C6H6F8O6 (space group C2/c, monoclinic) by HSE06+D3(BJ) => calculated band gap 6.62 eV
carbonyl sulphide (COS) (space group R3m, rhombohedral), at 2 GPa by r2SCAN+D3(BJ) => calculated band gap 4.73 eV
MoC2 (space group P6/mmm, hexagonal), on the lattice of MoB2 by MS2 => average DOS within approximately ±0.2 eV of the Fermi level 0.727 states/eV per atom, Fermi-surface average of vF 5.767 10⁵ m/s
ordered HfZr0.25Ti0.75O (space group Cm, monoclinic), +0.8% biaxial strain in the (010) plane by r2SCAN => unit-cell edge length a 10.18 Å, length of lattice vector b 6.226 Å, lattice parameter c 7.434 Å, density 9.754 g cm⁻³, average nearest-neighbor distance ⟨dNN⟩ 2.233 Å, shortest O–neighbor distance in the first coordination shell 2.164 Å